Computed values

RPBE-D3//r2SCAN+rVV10 gives ZnEt2 adsorbed on fluorinated MgO(111), with 13.1 bridging F per nm² (coverage 1.09 per nm², intact) (remark: not checked against measurements) an adsorption energy, negative when adsorption is favourable of -0.54 eV.